Simulation summary

crystal, symmetry, experimental value, method, result
Pu2H4Se, #166, -, r2SCAN shifted to the HSE06 gap, refractive index extrapolated to infinite wavelength 2.62; optical permittivity ε_opt 6.87; refractive index n (λ = 589 nm) 2.87; long-wavelength refractive-index anisotropy 0.058; birefringence at 589 nm 0.167; energy at which direct absorption first reaches 1 per micrometre 2.56 eV
α-Ti(HAsO4)2·H2O, -, -, r2SCAN+rVV10 shifted to the HSE06 gap, refractive index extrapolated to infinite wavelength 1.80; optical permittivity ε_opt 3.24; refractive index n (λ = 589 nm) 1.84; long-wavelength refractive-index anisotropy 0.061; birefringence at 589 nm 0.068; Abbe value 32
Cu2O(SeO4), #12, -, r2SCAN shifted to the HSE06 gap, refractive index extrapolated to infinite wavelength 1.98; optical permittivity ε_opt 3.91; refractive index n (λ = 589 nm) 2.07; long-wavelength refractive-index anisotropy 0.117; birefringence at 589 nm 0.140; Abbe value 13
BaSr2Po3, #164, -, r2SCAN shifted to the HSE06 gap+SOC, refractive index extrapolated to infinite wavelength 2.59; optical permittivity ε_opt 6.72; refractive index n (λ = 589 nm) 3.18; long-wavelength refractive-index anisotropy 0.006; birefringence at 589 nm 0.026; energy at which direct absorption first reaches 1 per micrometre 1.82 eV
C4H5LiO6, P21, -, r2SCAN+rVV10 shifted to the HSE06 gap, refractive index extrapolated to infinite wavelength 1.56; optical permittivity ε_opt 2.43; refractive index n (λ = 589 nm) 1.57; long-wavelength refractive-index anisotropy 0.125; birefringence at 589 nm 0.132; Abbe value 64
Cr3SCl7, P3m1, -, r2SCAN+U+rVV10 shifted to the HSE06 gap, refractive index extrapolated to infinite wavelength 2.11; optical permittivity ε_opt 4.43; refractive index n (λ = 589 nm) 2.20; long-wavelength refractive-index anisotropy 0.120; birefringence at 589 nm 0.147; Abbe value 14
C7H4O3S, #14, -, r2SCAN+rVV10 shifted to the HSE06 gap, refractive index extrapolated to infinite wavelength 1.85; optical permittivity ε_opt 3.42; refractive index n (λ = 589 nm) 1.91; long-wavelength refractive-index anisotropy 0.539; birefringence at 589 nm 0.607; Abbe value 20
C5H5N9, #2, -, r2SCAN+rVV10 shifted to the HSE06 gap, refractive index extrapolated to infinite wavelength 1.91; optical permittivity ε_opt 3.65; refractive index n (λ = 589 nm) 2.00; long-wavelength refractive-index anisotropy 0.764; birefringence at 589 nm 0.897; Abbe value 13
Sr2Bi2O7, #74, -, r2SCAN shifted to the HSE06 gap, refractive index extrapolated to infinite wavelength 2.14; optical permittivity ε_opt 4.58; refractive index n (λ = 589 nm) 2.34; long-wavelength refractive-index anisotropy 0.018; birefringence at 589 nm 0.022; energy at which direct absorption first reaches 1 per micrometre 2.00 eV
NaYAs2O7, C2, -, r2SCAN shifted to the HSE06 gap, refractive index extrapolated to infinite wavelength 1.68; optical permittivity ε_opt 2.82; refractive index n (λ = 589 nm) 1.70; long-wavelength refractive-index anisotropy 0.021; birefringence at 589 nm 0.021; Abbe value 52
Sr2ZnPdO5, #36, -, r2SCAN shifted to the HSE06 gap, refractive index extrapolated to infinite wavelength 2.28; optical permittivity ε_opt 5.21; refractive index n (λ = 589 nm) 2.46; long-wavelength refractive-index anisotropy 0.285; birefringence at 589 nm 0.365; energy at which direct absorption first reaches 1 per micrometre 2.51 eV
K2MgGeSe4, #121, -, r2SCAN+rVV10 shifted to the HSE06 gap, refractive index extrapolated to infinite wavelength 2.23; optical permittivity ε_opt 4.98; refractive index n (λ = 589 nm) 2.35; long-wavelength refractive-index anisotropy 0.134; birefringence at 589 nm 0.157; Abbe value 14
copper pyrovanadate, #12, "Cu2V2O7 (β, C2/c): refractive index 2.055 (at 589 nm)", r2SCAN shifted to the HSE06 gap, refractive index extrapolated to infinite wavelength 2.13; optical permittivity ε_opt 4.53; refractive index n (λ = 589 nm) 2.23; long-wavelength refractive-index anisotropy 0.343; birefringence at 589 nm 0.400; Abbe value 14
Tl3Mn2Cl7, I4/mmm, -, r2SCAN+U+rVV10 shifted to the HSE06 gap, refractive index extrapolated to infinite wavelength 1.97; optical permittivity ε_opt 3.88; refractive index n (λ = 589 nm) 2.02; long-wavelength refractive-index anisotropy 0.022; birefringence at 589 nm 0.025; Abbe value 26
Cs2CaCl3F, #71, -, r2SCAN+rVV10 shifted to the HSE06 gap, refractive index extrapolated to infinite wavelength 1.61; optical permittivity ε_opt 2.60; refractive index n (λ = 589 nm) 1.63; long-wavelength refractive-index anisotropy 0.020; birefringence at 589 nm 0.021; Abbe value 52
TlLaSe2, P63/mmc, -, r2SCAN+rVV10 shifted to the HSE06 gap, refractive index extrapolated to infinite wavelength 2.65; optical permittivity ε_opt 7.00; refractive index n (λ = 589 nm) 2.88; long-wavelength refractive-index anisotropy 0.024; birefringence at 589 nm 0.031; energy at which direct absorption first reaches 1 per micrometre 3.08 eV
LiAgPtF6, #163, -, r2SCAN shifted to the HSE06 gap, refractive index extrapolated to infinite wavelength 1.75; optical permittivity ε_opt 3.07; refractive index n (λ = 589 nm) 1.82; long-wavelength refractive-index anisotropy 0.017; birefringence at 589 nm 0.033; Abbe value 12
Na2FeSnO4, #10, -, r2SCAN+U shifted to the HSE06 gap, refractive index extrapolated to infinite wavelength 1.89; optical permittivity ε_opt 3.57; refractive index n (λ = 589 nm) 1.96; long-wavelength refractive-index anisotropy 0.110; birefringence at 589 nm 0.178; energy at which direct absorption first reaches 1 per micrometre 2.14 eV
KTlFeBr5, #15, -, r2SCAN+U+rVV10 shifted to the HSE06 gap, refractive index extrapolated to infinite wavelength 1.96; optical permittivity ε_opt 3.83; refractive index n (λ = 589 nm) 2.13; long-wavelength refractive-index anisotropy 0.109; birefringence at 589 nm 0.184; energy at which direct absorption first reaches 1 per micrometre 2.55 eV
Ca3CoN3, #63, -, r2SCAN shifted to the HSE06 gap, refractive index extrapolated to infinite wavelength 2.70; optical permittivity ε_opt 7.30; refractive index n (λ = 589 nm) 3.06; long-wavelength refractive-index anisotropy 0.527; birefringence at 589 nm 1.305; energy at which direct absorption first reaches 1 per micrometre 1.29 eV
KTbP4O12, #4, -, r2SCAN shifted to the HSE06 gap, refractive index extrapolated to infinite wavelength 1.60; optical permittivity ε_opt 2.56; refractive index n (λ = 589 nm) 1.61; long-wavelength refractive-index anisotropy 0.007; birefringence at 589 nm 0.008; Abbe value 80
C12H30Cl2N2NiO6, #2, -, r2SCAN+rVV10 shifted to the HSE06 gap, refractive index extrapolated to infinite wavelength 1.59; optical permittivity ε_opt 2.51; refractive index n (λ = 589 nm) 1.60; long-wavelength refractive-index anisotropy 0.032; birefringence at 589 nm 0.034; Abbe value 78
lead orthovanadate, #166, -, r2SCAN shifted to the HSE06 gap, refractive index extrapolated to infinite wavelength 2.31; optical permittivity ε_opt 5.35; refractive index n (λ = 589 nm) 2.40; long-wavelength refractive-index anisotropy 0.036; birefringence at 589 nm 0.029; Abbe value 21
SrV4O10, #8, -, r2SCAN+U shifted to the HSE06 gap, refractive index extrapolated to infinite wavelength 2.43; optical permittivity ε_opt 5.92; refractive index n (λ = 589 nm) 2.57; long-wavelength refractive-index anisotropy 0.612; birefringence at 589 nm 1.063; energy at which direct absorption first reaches 1 per micrometre 1.69 eV